First-principles data

r2SCAN+D3(BJ) run on ordered Mg0.4Zn0.6S (Imm2), F substitutional on S (FS) (next to 3 Mg and 1 Zn), 1 in 15 finished: net spin magnetic moment per cell = 1 Bohr magnetons, largest local spin magnetic moment μ_spin = 0.160 Bohr magnetons
DFT-LDA run on InSbSe3, Hg substitutional on In (HgIn) in a sheet, 1 in 4 (remark: doubtful) finished: work function Φ = 5.59 eV
GGA-PBEsol run on 3R-YCuO2, Ti substitutional on Y (TiY), 1 in 7 finished: calculated largest energy gap near the Fermi level = 2.142 eV, calculated occupied-unoccupied gap = 0.000 eV [measured: undoped YCuO2 (phase not stated): optical gap = 3.5 eV]
HSE run on Ca2Rh6B (Fm-3m), neutral B vacancy (VB), 36-atom cell, from the pure elements (remark: doubtful: it includes the strain energy of another functional's geometry) finished: energy of formation = 2.91 eV
rigid-ion Morse (force field) run on Al2Ge2O7(010) slab (P21/c), 4.8 Å film finished: surface energy = 1.02 J/m²
GGA-PBEsol run on SrMgAu2Zn2 (P-3m1) finished: volume = 20.6 Å³ per atom
r²SCAN run on LuScS2Br2, neutral Lu on the Sc site (LuSc) in a sheet, 36-atom cell finished: z_max − z_min of the atomic positions = 6.064 angstrom, average outward displacement of the defect's nearest neighbors = 0.068 angstrom, largest host-atom relaxation distance = 0.145 angstrom
r²SCAN run on LaFeO3 (Imma), neutral Fe vacancy (VFe), 40-atom cell finished: average outward displacement of the defect's nearest neighbors = 0.180 angstrom, largest host-atom relaxation distance = 0.209 angstrom
SevenNet-l3i5 (machine-learned potential) run on Mg3In2Ga (Cmmm) finished: lowest zone-center optical phonon frequency (negative if imaginary) = 52.23 1/cm
AM05 run on Ba5V5O14 (P-3m1), Hf substituting for V (site 2 of 3), 1 in 5 (remark: doubtful: it includes the strain energy of another functional's geometry) finished: energy of substitution = -1.91 eV
GGA-PBEsol run on Ba2H3Br (P-3m1), O substitutional on H (OH) (12-fold site), 8.33% O (remark: doubtful: the moment doesn't fit the electron count, so bands are partly filled on this k-mesh) finished: net spin magnetic moment per cell = 0.556 Bohr magnetons, largest local spin magnetic moment μ_spin = 0.079 Bohr magnetons
HSE run on Ca3Pd2 (P4/mbm), neutral Pd vacancy, 30-atom cell finished: DOS near E_F (about ±0.4 eV) = 0.405 states/eV per atom
GGA-PBEsol run on Ca2NiO4 (Fd-3m) finished: G_Hill = 49.79 GPa, aggregate Young's modulus Y (VRH) = 131.1 GPa, elastic stiffness c11 = 208.1 GPa, elastic stiffness c12 = 74.89 GPa, elastic stiffness c44 = 40.93 GPa, largest local spin magnetic moment μ_spin = 1.954 Bohr magnetons
HSE run on MgLaNi2Ga2 (P-3m1), neutral Mg on the Ni site (MgNi), 24-atom cell finished: DOS near E_F (about ±0.4 eV) = 0.467 states/eV per atom
r²SCAN run on TaRh2Zn (I4/mmm) finished: volume = 14.5 Å³ per atom
r²SCAN run on Bi3TeSe3 (P21/m), (010) surface, 8.1 Å film finished: surface energy = 0.19 J/m²
HSE run on MoNiAu2 (P4mm), Ag substitutional on Au (AgAu) (next to 8 Au and 4 Mo), 1 in 16 (remark: doubtful: the cells may differ in a second way, such as a distortion that only some of them made, so their differences needn't come from the stated change) finished: DOS near E_F (about ±0.4 eV) = 0.449 states/eV per atom
r²SCAN run on Mg2RhIn3 (Pmma), neutral In vacancy (VIn) (8-fold site), 24-atom cell finished: average outward displacement of the defect's nearest neighbors = -0.135 angstrom, largest host-atom relaxation distance = 0.352 angstrom
HSE run on ScCuSe2 (P3m1) finished: volume = 21.2 Å³ per atom
GGA-PBEsol run on Ca2CdAsBi (Cmc21) finished: G_Hill = 22.87 GPa, aggregate Young's modulus Y (VRH) = 57.64 GPa, Poisson's ratio (Voigt–Reuss–Hill average) = 0.260, v_L (polycrystal) = 3.504 km s⁻¹, transverse sound velocity v_t of the polycrystalline aggregate = 1.996 km s⁻¹
r²SCAN run on Co2Ag3Cu3 (R-3m), Ni substitutional on Cu (NiCu) (next to 6 Co and 6 Cu), 16.7% Ni (remark: doubtful: differences from other cells or methods may come from unequal k-meshes, smearings or other settings) finished: net spin magnetic moment per cell = 8.422 Bohr magnetons
HSE run on ordered MgS0.25Te0.75 (Pmn21), Ga substitutional on Mg (GaMg) (site 3 of 3), 1 in 16 finished: cell parameter a = 8.910 angstrom, lattice parameter b = 7.682 angstrom, cell parameter along the c axis = 7.175 angstrom, mean distance between the dopant and its 4 nearest neighbours = 2.762 angstrom, relative change in volume per atom = 0.345 %
GGA-PBEsol run on Pd2AuGa2 (P4/mbm), (100) surface, 10.7 Å film finished: calculated E_gap = 0.00 eV
SevenNet-0+D3(BJ) (machine-learned potential) run on Ba3Ti2PbO9 (Amm2), neutral Ba vacancy (site 2 of 2), 30-atom cell, from the pure elements finished: energy of formation = 9.18 eV
HSE run on Cs2RuF2I2Br2 (Fmmm) finished: magnetization M = 0.22 μB per atom
r²SCAN run on Mn2Ga5 (P4/mbm), Cr substituting for Mn, 1 in 12 finished: DOS near E_F (about ±0.4 eV) = 0.358 states/eV per atom, degree of spin polarisation around E_F = 7.20 %, net spin magnetic moment per cell = 29.86 Bohr magnetons, largest local spin magnetic moment μ_spin = 2.965 Bohr magnetons
PET-OMat-S (machine-learned potential) run on FePt4Pd4 (I4/mmm) finished: G_Hill = 61.16 GPa, aggregate Young's modulus Y (VRH) = 162.1 GPa, elastic stiffness c11 = 263.1 GPa, elastic stiffness c12 = 82.91 GPa, elastic stiffness c13 = 125.6 GPa, elastic stiffness c33 = 199.9 GPa
r²SCAN run on Ta2W5 (C2/m) finished: DOS near E_F (about ±0.4 eV) = 0.408 states/eV per atom
DFT-LDA run on CaMgAgGaSe4 (I-4) finished: E_form = -0.91 eV/atom
GGA-PBEsol run on PtPd3Ni4 (I4/mmm) finished: bulk modulus K = 221 GPa
r2SCAN+rVV10 run on SrNiAl2(11-20) slab (R3m), 8.4 Å film finished: work function Φ = 3.52 eV
GGA-PBEsol run on Ni3PdCu (Cmcm) finished: volume = 11.5 Å³ per atom